Al_Cd-doped wurtzite CdS (P63mc, 2.78% of Cd sites, 5.5×10²⁰ cm⁻³), neutral dopant repeated periodically, cell clamped at the dopant-free r2SCAN+rVV10 lattice, SO coupling ignored; LAK on r²SCAN geometries (remark: the same calculation in HSE06 missed its lab check); computed ΔEg (undoped host, same electron density, jellium background): 0.000 eV; absorption-edge blueshift for the pristine host with as many added electrons and a uniform compensating background: 1.026 eV; m*e,opt of the undoped host at matched carrier density with jellium compensation: 0.382 m0; unscreened plasma energy ħω_p of the undoped host at the same electron density in jellium: 1.41 eV
2H-WS2 (space group P63/mmc) doped with 2.3×10²¹ cm⁻³ iodine occupying 6.25% of the sulfur sites, ordered uncharged dopants in a bulk layered crystal, r2SCAN+rVV10-optimized lattice of the undoped material, spin-orbit effects ignored; LAK on r²SCAN+rVV10 geometries (remark: the same calculation in HSE06 missed its lab check); computed ΔEg (undoped host, same electron density, jellium background): -0.001 eV
MgZnO2 (Pmc21) with Al on 3.12% of the Mg sites (6.6×10²⁰ cm⁻³), ordered alloy, periodic array of neutral dopants, at the undoped r2SCAN lattice, no spin-orbit coupling; DFT-r2SCAN (remark: the same calculation in HSE06 missed its lab check); computed ΔEg (undoped host, same electron density, jellium background): -0.014 eV; absorption-edge blueshift for the pristine host with as many added electrons and a uniform compensating background: 0.747 eV; m*e,opt of the undoped host at matched carrier density with jellium compensation: 0.438 m0; unscreened plasma energy ħω_p of the undoped host at the same electron density in jellium: 1.44 eV
GaSb (F-43m) with Ge replacing 3.12% of the Sb atoms (5.5×10²⁰ cm⁻³), neutral dopant repeated periodically, cell clamped at the dopant-free r2SCAN+rVV10 lattice, SO coupling ignored; LAK on r²SCAN geometries (remark: the same calculation in HSE06 missed its lab check); computed hole-induced band gap change in the pristine host (jellium model, equal carrier density): -0.005 eV; increase in the optical gap ΔEg,opt (undoped host, equal hole density in jellium): 0.466 eV; Drude effective mass of the pure host with as many valence-band holes on a homogeneous negative background: 0.326 m0; unscreened plasma energy of the undoped host at the same hole concentration with a jellium background: 1.52 eV
wurtzite CdSe (P6₃mc) in which In replaces 6.25% of the Cd atoms, a dopant density of 1.1×10²¹ cm⁻³, neutral dopant repeated periodically, cell clamped at the dopant-free r2SCAN+rVV10 lattice, SO coupling ignored; TASK on r²SCAN geometries (remark: the same calculation in HSE06 missed its lab check); computed ΔEg (undoped host, same electron density, jellium background): -0.087 eV; absorption-edge blueshift for the pristine host with as many added electrons and a uniform compensating background: 1.340 eV; m*e,opt of the undoped host at matched carrier density with jellium compensation: 0.468 m0; unscreened plasma energy ħω_p of the undoped host at the same electron density in jellium: 1.80 eV
MgZnO2 (space group 26, Pmc2₁) with an F concentration of 6.6×10²⁰ cm⁻³ on O sites (1.56% of them), ordered alloy, periodic array of neutral dopants, site beside 2 Mg and 2 Zn, at the undoped r2SCAN lattice, site symmetry m, no spin-orbit coupling; DFT-r2SCAN (remark: the same calculation in HSE06 missed its lab check; another form is close in energy, and other methods may prefer it); computed ΔEg (undoped host, same electron density, jellium background): -0.014 eV; absorption-edge blueshift for the pristine host with as many added electrons and a uniform compensating background: 0.747 eV; m*e,opt of the undoped host at matched carrier density with jellium compensation: 0.438 m0; unscreened plasma energy ħω_p of the undoped host at the same electron density in jellium: 1.44 eV
InGaZnO4 (space group R3m) with 4% Ge substitution on the Zn sublattice (4.9×10²⁰ cm⁻³), Ga/Zn layer-ordered crystal, periodic neutral dopants, pristine r2SCAN cell, no SOC; DFT-r2SCAN (remark: the same calculation in HSE06 missed its lab check); computed ΔEg (undoped host, same electron density, jellium background): -0.002 eV; absorption-edge blueshift for the pristine host with as many added electrons and a uniform compensating background: 1.145 eV; m*e,opt of the undoped host at matched carrier density with jellium compensation: 0.413 m0; unscreened plasma energy ħω_p of the undoped host at the same electron density in jellium: 1.81 eV
hexagonal 2H-WS2 (P63/mmc) with S sites 2.08% occupied by Sb (7.7×10²⁰ dopants/cm³), ordered uncharged dopants in a bulk layered crystal, r2SCAN+rVV10-optimized lattice of the undoped material, spin-orbit effects ignored; TASK on r²SCAN+rVV10 geometries (remark: the same calculation in HSE06 missed its lab check); computed hole-induced band gap change in the pristine host (jellium model, equal carrier density): 0.005 eV; Drude effective mass of the pure host with as many valence-band holes on a homogeneous negative background: 0.761 m0; unscreened plasma energy of the undoped host at the same hole concentration with a jellium background: 1.18 eV
Br-substituted cubic ZnS (F-43m) ([Br] = 1.6×10²¹ cm⁻³, 6.25% of S sites), periodic dopants in charge state q = 0, undoped lattice parameters from r2SCAN, w/o SOC; HSE06 on r²SCAN geometries (remark: this method missed its lab check); computed ΔEg (undoped host, same electron density, jellium background): -0.174 eV
N-substituted ZnSe (F-43m, Se-site dopant fraction 6.25%, dopant concentration 1.4×10²¹ cm⁻³), periodic dopants in charge state q = 0, undoped lattice parameters from r2SCAN, w/o SOC; DFT-r2SCAN (remark: the same calculation in HSE06 missed its lab check); computed hole-induced band gap change in the pristine host (jellium model, equal carrier density): 0.037 eV; increase in the optical gap ΔEg,opt (undoped host, equal hole density in jellium): 0.463 eV; Drude effective mass of the pure host with as many valence-band holes on a homogeneous negative background: 0.724 m0; unscreened plasma energy of the undoped host at the same hole concentration with a jellium background: 1.62 eV
heavily Ge-doped α-Ga2O3 (R-3c), [Ge] = 6.5×10²⁰ cm⁻³ (1.56% of Ga sites), periodic dopants in charge state q = 0, undoped lattice parameters from r2SCAN, w/o SOC; LAK on r²SCAN geometries (remark: the same calculation in HSE06 missed its lab check); computed ΔEg (undoped host, same electron density, jellium background): -0.006 eV; m*e,opt of the undoped host at matched carrier density with jellium compensation: 0.376 m0; unscreened plasma energy ħω_p of the undoped host at the same electron density in jellium: 1.54 eV
ZnO (P63mc) with Bi on 6.25% of the Zn sites (2.6×10²¹ cm⁻³), periodic array of neutral dopants, at the undoped r2SCAN lattice, no spin-orbit coupling; DFT-r2SCAN (remark: the same calculation in HSE06 missed its lab check); computed ΔEg (undoped host, same electron density, jellium background): -0.057 eV; absorption-edge blueshift for the pristine host with as many added electrons and a uniform compensating background: 1.958 eV; m*e,opt of the undoped host at matched carrier density with jellium compensation: 0.583 m0; unscreened plasma energy ħω_p of the undoped host at the same electron density in jellium: 2.50 eV
hexagonal 2H-WSe2 (P63/mmc) with Se sites 1.56% occupied by Br (5.0×10²⁰ dopants/cm³), ordered uncharged dopants in a bulk layered crystal, r2SCAN+rVV10-optimized lattice of the undoped material, spin-orbit effects ignored; LAK on r²SCAN+rVV10 geometries (remark: the same calculation in HSE06 missed its lab check); computed ΔEg (undoped host, same electron density, jellium background): 0.001 eV; m*e,opt of the undoped host at matched carrier density with jellium compensation: 0.556 m0; unscreened plasma energy ħω_p of the undoped host at the same electron density in jellium: 1.12 eV
Si3Ge (P-4m2) with Bi on 0.521% of the Si sites (1.9×10²⁰ cm⁻³), ordered alloy, periodic array of neutral dopants, site beside 2 Si and 2 Ge, at the undoped r2SCAN lattice, site symmetry mm2, no spin-orbit coupling; DFT-r2SCAN (remark: the same calculation in HSE06 missed its lab check; another form is close in energy, and other methods may prefer it); computed ΔEg (undoped host, same electron density, jellium background): 0.001 eV
γ-InSe (R3m) with P on 2% of the Se sites (3.4×10²⁰ cm⁻³), bulk layered crystal, periodic array of neutral dopants, site beside 3 In (in its layer's lower half, along z), at the undoped r2SCAN+rVV10 lattice, site symmetry 3m, no spin-orbit coupling; TASK on r²SCAN+rVV10 geometries (remark: the same calculation in HSE06 missed its lab check; another form is close in energy, and other methods may prefer it); computed hole-induced band gap change in the pristine host (jellium model, equal carrier density): 0.011 eV; increase in the optical gap ΔEg,opt (undoped host, equal hole density in jellium): 0.478 eV; Drude effective mass of the pure host with as many valence-band holes on a homogeneous negative background: 0.528 m0; unscreened plasma energy of the undoped host at the same hole concentration with a jellium background: 0.942 eV
BP (F-43m) with Si replacing 1.56% of the P atoms (6.7×10²⁰ cm⁻³), periodic dopants in charge state q = 0, undoped lattice parameters from r2SCAN, w/o SOC; DFT-r2SCAN (remark: the same calculation in HSE06 missed its lab check); computed hole-induced band gap change in the pristine host (jellium model, equal carrier density): 0.010 eV; Drude effective mass of the pure host with as many valence-band holes on a homogeneous negative background: 0.395 m0; unscreened plasma energy of the undoped host at the same hole concentration with a jellium background: 1.53 eV
MgZnO2 (Pmc21) with Sb on 3.12% of the Mg sites (6.6×10²⁰ cm⁻³), ordered alloy, periodic array of neutral dopants, at the undoped r2SCAN lattice, no spin-orbit coupling; LAK on r²SCAN geometries (remark: the same calculation in HSE06 missed its lab check); computed ΔEg (undoped host, same electron density, jellium background): -0.004 eV; absorption-edge blueshift for the pristine host with as many added electrons and a uniform compensating background: 0.742 eV; m*e,opt of the undoped host at matched carrier density with jellium compensation: 0.440 m0; unscreened plasma energy ħω_p of the undoped host at the same electron density in jellium: 1.44 eV
CdTe (F-43m) with Al replacing 6.25% of the Cd atoms (9.0×10²⁰ cm⁻³), neutral dopant repeated periodically, cell clamped at the dopant-free r2SCAN+rVV10 lattice, SO coupling ignored; TASK on r²SCAN geometries (remark: the same calculation in HSE06 missed its lab check); computed ΔEg (undoped host, same electron density, jellium background): -0.057 eV
InAs (F-43m) with Mn replacing 3.12% of the In atoms (5.6×10²⁰ cm⁻³), neutral dopant repeated periodically, cell clamped at the dopant-free r2SCAN+rVV10 lattice, SO coupling ignored; LAK on r²SCAN geometries (remark: the same calculation in HSE06 missed its lab check); computed hole-induced band gap change in the pristine host (jellium model, equal carrier density): 0.004 eV; increase in the optical gap ΔEg,opt (undoped host, equal hole density in jellium): 0.357 eV; Drude effective mass of the pure host with as many valence-band holes on a homogeneous negative background: 0.492 m0; unscreened plasma energy of the undoped host at the same hole concentration with a jellium background: 1.25 eV
InAs (F-43m) with Hg on 3.12% of the In sites (5.6×10²⁰ cm⁻³), periodic array of neutral dopants, at the undoped r2SCAN+rVV10 lattice, no spin-orbit coupling; HSE06 on r²SCAN geometries (remark: this method missed its lab check); computed hole-induced band gap change in the pristine host (jellium model, equal carrier density): -0.008 eV; increase in the optical gap ΔEg,opt (undoped host, equal hole density in jellium): 0.382 eV; Drude effective mass of the pure host with as many valence-band holes on a homogeneous negative background: 0.449 m0; unscreened plasma energy of the undoped host at the same hole concentration with a jellium background: 1.31 eV
Si3Ge:Te (P-4m2, [Te] = 3.8×10²⁰ cm⁻³, 3.12% of Ge sites), neutral dopants arranged periodically in an ordered alloy, fixed undoped r2SCAN cell, without spin-orbit interaction; LAK on r²SCAN geometries (remark: the same calculation in HSE06 missed its lab check); computed ΔEg (undoped host, same electron density, jellium background): 0.003 eV
Si3Ge:B (P-4m2, [B] = 1.9×10²⁰ cm⁻³, 0.521% of Si sites), ordered alloy, periodic charge-neutral dopants, site bordering 4 Si, lattice of the undoped alloy from r2SCAN, site point group -42m, no spin-orbit coupling; LAK on r²SCAN geometries (remark: the same calculation in HSE06 missed its lab check; another form is close in energy, and other methods may prefer it); computed hole-induced band gap change in the pristine host (jellium model, equal carrier density): 0.004 eV; Drude effective mass of the pure host with as many valence-band holes on a homogeneous negative background: 0.329 m0; unscreened plasma energy of the undoped host at the same hole concentration with a jellium background: 0.889 eV
AlAs (F-43m) with C on 3.12% of the As sites (6.8×10²⁰ cm⁻³), periodic array of neutral dopants, at the undoped r2SCAN lattice, no spin-orbit coupling; TASK on r²SCAN geometries (remark: the same calculation in HSE06 missed its lab check); computed hole-induced band gap change in the pristine host (jellium model, equal carrier density): 0.028 eV; Drude effective mass of the pure host with as many valence-band holes on a homogeneous negative background: 0.557 m0; unscreened plasma energy of the undoped host at the same hole concentration with a jellium background: 1.30 eV
MgZnO2 (space group 26, Pmc2₁) with an Nb concentration of 6.6×10²⁰ cm⁻³ on Mg sites (3.12% of them), neutral dopants arranged periodically in an ordered alloy, fixed undoped r2SCAN cell, without spin-orbit interaction; DFT-r2SCAN (remark: the same calculation in HSE06 missed its lab check); computed ΔEg (undoped host, same electron density, jellium background): -0.014 eV; absorption-edge blueshift for the pristine host with as many added electrons and a uniform compensating background: 0.747 eV; m*e,opt of the undoped host at matched carrier density with jellium compensation: 0.438 m0; unscreened plasma energy ħω_p of the undoped host at the same electron density in jellium: 1.44 eV